Simulation summary

CsTlOF2 in Cmc21
functional: HSE
formation enthalpy: -1.79 eV per atom